Within DFT (r2SCAN), the recoil ejection of OSiF3 from the surface of α-cristobalite SiO2(101) with 4.9 F per nm², then modified (O replaced by 2 F: 3.7 per nm²) (kick along the outward normal to the group OSiF3 as a whole, which has 1 O-Si bond to the surface and whose O lies 2.54 Å below the highest atom, 1.63 nm² cell at 0 K) is found to have a length of the O-Si bond anchoring it to the surface prior to recoil of 1.60 Å, a length of the group's internal O-Si bond before the kick of 1.60 Å, a ⟨d(F-Si)⟩ within the group before the kick of 1.57 Å, a total QTAIM charge of the group prior to recoil of -0.80 e, a net atomic charge from Bader analysis of the O atom about to be kicked of -1.61 e and a mean Bader charge on the bonded Si neighbors before the kick of 3.25 e. the reaction AlH(CH3)2* → Al(CH3)2* + H* on Al/Ir-terminated IrAl(110) precovered with 7.8 Cl per nm² (1.02 nm² cell) was studied in r2SCAN+rVV10//rev-vdW-DF2 (remark: this method puts whole depositions too far uphill; an adsorbed state may be short-lived; it may split as it lands), where its energy change of the surface reaction, each species adsorbed on its own equals -0.82 eV. aqueous Ge–N bond cleavage by H2O2 (O–O bond intact) in the GeF3-NH2 cluster model of an oxidized germanium nitride surface (explicit solvation by 3 further H2O, 1 mol dm⁻³ etchant, associative mechanism as an alternative to the lowest route found) was studied in LC-ωPBE-D3(BJ)/SMD//B3LYP-D4 (remark: this method missed its lab check; rough, as a constrained structure stands in for a saddle; a structure keeps a stray imaginary mode), where its largest free energy barrier at 25 °C measured from the reactants or any preceding minimum equals 86.8 kJ/mol. Interstitial Ta in wurtzite GaN [P63mc] (net spin 1 μB at charge +4 and 0 μB at charge +3, in a metastable form at charge +4) was studied in DD-r2SCAN + one-dimensional multiphonon theory with HSE06 coupling (remark: the same atoms are lower as another defect; an unsure charge correction; from an extrapolated curve; other routes probably dominate; such values missed their lab check badly, and real capture can be far faster), where its direct multiphonon electron capture cross-section at 300 K, charge state +4 equals 7.4e-24 cm².